Simulation summary

DFT-r2SCAN run on HfTi2Sb (P42/mmc) finished: incompressibility = 114 GPa
Meep, on r2SCAN run on orthorhombic Pt5Cu2Ge (Cmmm) finished: ER of the wire-grid polarizer (WGP) at 248 nm = 24.5 dB, wire-grid polarizer transmittance at 248 nm = 44 %
GW (G₀W₀@r2SCAN) run on monoclinic Y2Te4O11 (C2/c), start: r²SCAN finished: calculated band gap = 5.39 eV
DFT-r2SCAN run on (411) orthorhombic Ca3Cu4Zn4 surface (Immm) finished: E_vac − E_F = 3.27 eV
DFT-r2SCAN run on orthorhombic barium dichloride (Pnma) finished: formation enthalpy = -2.94 eV per atom; vs experiment: formation enthalpy = -859.4 kJ/mol (α, PbCl2 type, 298 K)
DFT-r2SCAN run on SnVO4 (I41md) finished: mass density = 5.90 g/cm3, energy relative to competing phases = 56 meV atom⁻¹, cohesive energy per atom = 5.41 eV per atom
DFT-HSE06 run on cubic ordered AlSb0.125As0.875 (F-43m) finished: atomic volume = 23.7 Å3/atom
a switching path (energies and Berry phases in r2SCAN+U) run on rhombohedral bismuth iron oxide finished: theoretical polarization switching field = 11.6 MV/cm
Meep, on r2SCAN run on Dy5P4S (I4/m) finished: ER of the wire-grid polarizer (WGP) at 365 nm = 20.7 dB, wire-grid polarizer transmittance at 365 nm = 69 %
Boltzmann equation in r2SCAN, with Ga's mass set to 27 run on trigonal ordered Ga0.5Al0.5N (P3m1), temperature: 300, mass of: Ga, mass: 27.0 finished: average lattice thermal conductivity at 300 K (BTE, r2SCAN) with the atomic mass of one element changed = 277.36 W/mK, lattice thermal conductivity along the most conductive direction at 300 K (BTE, r2SCAN, atomic mass of one element changed) = 292.78 W/mK, r2SCAN BTE phonon thermal conductivity κ_ph in the direction of poorest heat conduction at 300 K, with one element assigned a different mass = 246.50 W/mK, κ_L,max/κ_L,min at 300 K (r²SCAN, BTE, mass of one element modified) = 1.19, direction-averaged κ_L at 300 K without isotope scattering (r2SCAN phonon BTE, modified atomic mass for one element) = 287.06 W/mK, mean relative phonon linewidth at 300 K (BTE, r2SCAN, one element's mass changed) = 0.20 %
Meep, on r2SCAN+rVV10 run on orthorhombic Y3CBi (Cmmm) finished: ER of the wire-grid polarizer (WGP) at 193 nm = 14.2 dB, wire-grid polarizer transmittance at 193 nm = 26 %
ensemble Monte Carlo (on r2SCAN's valleys corrected by HSE06) run on monoclinic Cu2SiSe3 (Cc) finished: electron v_d,max = 1.47 10⁷ cm/s, electron v_avg from x = 0 to 50 nm under an applied field of 100 kV/cm = 1.77 10⁷ cm/s, v_drift (electrons, F = 100 kV/cm) = 0.61 10⁷ cm/s
Boltzmann equation in r2SCAN run on β-pentalithium aluminate finished: coherence fraction κ_C/(κ_P + κ_C) at 300 K from r2SCAN BTE calculations = 7.74 %, max/min LTC anisotropy at 300 K (DFT-r2SCAN + BTE) = 1.35, worst-direction phonon thermal conductivity k_ph at 300 K (Boltzmann transport, r2SCAN) = 7.70 W/mK, mean relative spectral width of the phonon modes at 300 K from Boltzmann transport theory at the r²SCAN level = 2.32 %, directionally averaged lattice contribution to the thermal conductivity at 300 K (DFT, r2SCAN) = 9.07 W/mK
r2SCAN+U, with HSE06's ε∞ run on manganese(II) aluminate spinel finished: static dielectric constant ε_0 = 8.8
DFT-r2SCAN run on tetragonal RbLiSe (P4/nmm) finished: mass density = 3.56 g/cm3, energy relative to competing phases = -39 meV atom⁻¹, cohesive energy per atom = 3.00 eV per atom
DFT-r2SCAN run on Nd3Mg3AgCd2 (P-62m) finished: formation enthalpy = -0.29 eV per atom
r2SCAN+U run on spinel manganese orthotitanate (Fd-3m) finished: calculated minimum direct band gap = 2.91 eV
DFT-HSE06 run on In4AsP3 (Amm2), temperature: 300 finished: lattice thermal conductivity along the c axis at 300 K (BTE, HSE06) = 40.40 W/mK
DFT-HSE06 run on Ag5Cr2F12 (P-1) finished: calculated band gap = 0.00 eV
r2SCAN, harmonic run on SrCa2Zn2 (Cmmm) finished: r2SCAN wavenumber of the lowest Γ-point optical phonon (negative when imaginary) = 69 cm^-1, highest Γ-point phonon frequency without LO-TO splitting (r2SCAN) = 171 cm^-1, lowest r2SCAN phonon frequency at zone-boundary points q = G/2 (negative if imaginary) = 41 cm^-1, r2SCAN imaginary soft-mode frequency (most negative value, 0 if none) = 0 cm^-1, phonon cutoff frequency from r2SCAN = 173 cm^-1, first moment of the normalized r2SCAN phonon density of states = 110 cm^-1
r2SCAN+rVV10 with the gap of HSE06, with independent particles run on epsilon-indium(II) selenide finished: highest principal refractive index n_max (λ → ∞) = 2.87, E_0 (Wemple-DiDomenico model) = 3.4 eV
DFT-r2SCAN run on Ag2ZnSnS4 (I-42m) finished: r2SCAN-BTE phonon thermal conductivity at 300 K, maximised over all directions = 1.58 W/mK
r2SCAN, from the optical spectrum run on HgSbAs (R3m) finished: Drude plasma energy ħω_p = 2.24 eV
DFT-r2SCAN run on tetragonal Si2BP (I-42d) finished: r2SCAN-BTE phonon thermal conductivity at 300 K, maximised over all directions = 164.71 W/mK
r2SCANh run on cubic Ge3P4 (P-43m) finished: formation enthalpy = 0.03 eV per atom
phonons at Γ and the response to a field (r2SCAN) run on ScNbPd2Sn2 (R3m) finished: DC dielectric constant specified in the AMSET settings = 25.2, effective POP energy = 28 meV
DFT-HSE06 run on monoclinic Ba2LaTaO6 (C2/m) finished: magnetization M = 0.00 μB per atom
DFT-HSE06 run on rhombohedral Ba3Ir2O9 (R-3c) finished: calculated band gap = 2.35 eV
DFT-r2SCAN run on (210) orthorhombic DyRuB2 surface (Pnma) finished: surface energy γ = 2.13 J/m2
Boltzmann equation in the hybrid HSE06 run on ilmenite-type MnGeO3 (R-3), temperature: 300 finished: average phonon linewidth as a percentage of frequency at 300 K from a BTE calculation at the HSE06 level = 1.87 %, off-diagonal share of the lattice thermal conductivity at 300 K in an HSE06 BTE calculation = 3.73 %
strained cells' levels (r2SCAN, without spin-orbit coupling) run on 1T-zirconium(IV) selenide, temperature: 900, bands: hse06, carriers: electrons, doping: 19 finished: electron DP constant = 2.9 eV
DFT-r2SCAN run on (100) tetragonal Mg3TaIr4 surface (P4/mmm) finished: surface energy γ = 2.30 J/m2